DFT results

At the DFT-PBEsol level, the band of the symmetric C-H stretch of CH3 bonded to Si (one mode per cell) at the reacting site after the step SiH3CH3(g) → SiH2CH3* + H* (at an adatom and the nearest rest atom (bare Si and bare Si)) on clean Si(111)-2×2 with adatoms (computational cell 1.5 nm² in area) (remark: the product may have lower forms) shows a harmonic normal-mode frequency of 2943 cm⁻¹. According to LAK ΔSCF on r2SCAN geometries, an O atom (of a hydroxyl; neighbours Ga at 1.86 Å (which has 5 O), In at 2.14 Å (6 O), In at 2.61 Å (4 O); H at 1.006 Å; 1.01 Å from the defect) at interstitial H (charge -1; as a hydroxyl; nearest metals Ga at 2.3 Å, In at 2.4 Å, Ga at 2.6 Å, Zn at 2.6 Å and In at 2.6 Å) in amorphous In-Ga-Zn oxide (In:Ga:Zn = 1:2:1) (remark: a learned potential made the glass; metals trap two of the electrons, and in HSE06 such forms are almost never as stable as charge +1; includes a lasting rearrangement of the glass; without the cell's charged background, about 0.2 eV higher per unit of positive charge) has an oxygen 1s core-level binding energy minus its mean value in the film without defects of 1.08 eV. At the r2SCAN+rVV10 level, calcium-doped HfO₂ in the polar Pca2_1 phase, Ca on 3.12% of cation sites with compensating V_O on 1.56% of O sites (film orientation (111), -1% biaxial strain, Hf₃₁CaO₆₃ simulation cell, one quasi-random structure) (remark: not checked against measurements) shows an a lattice parameter of 5.212 Å, a lattice parameter b of 5.005 Å and a unit-cell dimension along the c axis of 5.047 Å. According to harmonic transition-state theory on rev-vdW-DF2, scission of surface-bound CC(O)O into surface-bound CO₂ and a carbon adatom on Ru(10-15) (remark: this method missed its lab check on barriers) has a log10 kf(200 °C) in s⁻¹ of 2.5, a log10 kf(300 °C) in s⁻¹ of 4.5, a log10 kf(400 °C) in s⁻¹ of 5.9 and a common logarithm of the rate constant of the back reaction in s⁻¹ per site, at 300 °C and unit coverages of 4.2. At the DFT (r2SCAN) level, an O atom (neighbours Zn at 1.91 Å (which has 4 O), Zn at 1.92 Å (4 O), Zn at 2.02 Å (4 O), Zn at 2.16 Å (4 O); 2.51 Å from the defect) at an O vacancy holding two H (charge 0; as two H on metals; the missing O was bonded to 1 Ga and 3 Zn; nearest metals Ga at 1.9 Å, Zn at 2.0 Å, Zn at 2.0 Å, Zn at 2.3 Å and Ga at 3.4 Å) in amorphous 1:3:6 indium-gallium-zinc oxide (remark: such values missed their lab check; a learned potential made the glass; the sign means little, as η is near 1) shows a nuclear quadrupole coupling constant C_Q of ¹⁷O of -2.48 MHz and an asymmetry ηQ of the quadrupole coupling tensor of 0.95. At the DFT-PBEsol level, the band of the Si-C stretch of CH3 bonded to Si (mixed with the skeletal bend at Si bonded to C, two N and O; one mode per cell) at the reacting site after the step O-H* + SiMe2(NMe2)2 → O-SiMe(NMe2)2* + CH4 on SiO₂(101) (α-cristobalite, 4.9 single silanols/nm²) (computational cell 1.6 nm² in area) (remark: not checked against measurements; the product may have lower forms) shows an infrared intensity per cell for polarization perpendicular to the surface of 1.3 km/mol. At the r2SCAN+rVV10 level, W(NtBu)2(NMe2)2 adsorbed on fluorinated monoclinic HfO2(-111), with 18.3 F per nm² (molecular adsorbate, areal density 0.57 nm⁻²) (remark: not checked against measurements; the surface is metastable, as it has a lower form; a bond of the surface opens) shows a ΔE_ads (negative means binding) of -1.28 eV. According to DFT (r2SCAN), interstitial Cl in amorphous InGaZnO4 (cooled at 270 K/ps) (at a site where it rests at charge -1 as a chloride ion, with Cl bonded to In at 2.58 Å, In at 2.71 Å, Fermi level at the conduction band minimum, against ½Cl2) (remark: a learned potential made the glass; not checked against measurements; one site in one model) has a ΔEf (charge -1) of -1.67 eV. At the transition-state theory on r2SCAN+rVV10 level, bis(dimethylamino)dimethylsilane adsorbed on pristine Mo(110) (1.12 nm² of surface per supercell) (remark: crowded by its periodic images) shows a kB T² d ln k_des/dT for molecular desorption at 250 °C of 1.86 eV, a log10 of the prefactor of molecular desorption in s⁻¹ at 250 °C of 21.4, a log10 of the molecular desorption rate constant in s⁻¹ at 150 °C of -0.8, a log10 of the molecular desorption rate constant in s⁻¹ at 250 °C of 3.5, a log10 of the molecular desorption rate constant in s⁻¹ at 350 °C of 6.3 and a log10 of the molecular desorption rate constant in s⁻¹ at 450 °C of 8.4. At the r2SCAN+rVV10//rev-vdW-DF2 level, the reaction RhCl(PF3)* → RhCl* + PF3* on Rh(111) precovered with 6.0 N per nm² (1.01 nm² cell) (remark: this method puts whole depositions too far uphill; the layer rearranges into a lower form than its reference; the layer has a lower arrangement that the search missed; the slab's lower magnetic state isn't used) shows a surface reaction energy ΔE, each adsorbate in its own cell of -0.19 eV. According to r2SCAN+rVV10, an adsorbed tantalum cluster of 2 atoms on clean TiC(100) (most stable of the structures adsorbed flat) has a d_min(Ta-Ta) in the cluster of 2.87 Å, a shortest distance to a surface C atom of 2.03 Å, a Q_Bader of the cluster of 1.74 e, a cluster-projected net spin moment, Hirshfeld scheme of 0.6 μB and an adhesion energy relative to the free cluster frozen in its supported geometry (positive = bound) of 9.65 eV. According to detailed balance with unit sticking on optB88-vdW//rev-vdW-DF2, AlH2Cp adsorbed on Al-terminated θ-CuAl2(001) (remark: the same calculation in rev-vdW-DF2 missed its lab check on binding energies) has a desorption rate constant at 200 °C, log10(k/s⁻¹) of -0.6, a desorption rate constant at 300 °C, log10(k/s⁻¹) of 2.5 and a desorption rate constant at 400 °C, log10(k/s⁻¹) of 4.6. At the PBEsol on r2SCAN+rVV10 geometries level, an orthorhombic (Pca2_1) ZrO₂(001) ferroelectric capacitor with Ag(111) electrodes at zero bias (film: 8 cation layers, single domain, electrodes: FCC Ag strained to film, interfaces: abrupt, polarization reference: cubic fluorite) (remark: not checked against measurements; the electrode is strained by up to 5.3%) shows an Ez in the film (+z along the out-of-plane polarization) of -0.9 MV/cm. According to r2SCAN+rVV10//rev-vdW-DF2, the surface reaction WO₂Cl₂_ads + H_ads → WO₂Cl_ads + HCl_ads on Si-terminated tetragonal WSi₂(112) (remark: the same calculation in rev-vdW-DF2 missed its lab check) has an activation barrier from reactants adsorbed at infinite separation of 1.98 eV. At the r2SCAN on HSE06 geometries level, Cu_Ge in rutile GeO₂ [P4₂/mnm, no. 136] (charge -1, spin 1, about D2h symmetry, nucleus: Cu with 6 O at 1.94 to 1.96 Å, part of the defect and with the most spin) (remark: transition-metal guests' couplings missed their lab check; much of the isotropic part may be the PAW potential's error; the orbital term is left out, and may be large) shows an A_iso(⁶³Cu) of -233 MHz. According to optB88-vdW//rev-vdW-DF2, atomic P adsorbed on Si-terminated PtSi(011) (axes b < a < c) (remark: the same calculation in rev-vdW-DF2 missed its lab check) has a ΔE_form (ref. PH₃(g) and H₂(g)) of -0.19 eV.